## trigonal magnesium tin nitride MgSnN₂ (P3m1, trigonal)
DFT (PBEsol) results
bulk modulus: 123 GPa

## Ge3Si3P8 (P-6)
PET-OMat-S (machine-learned potential) results
bulk modulus: 59 GPa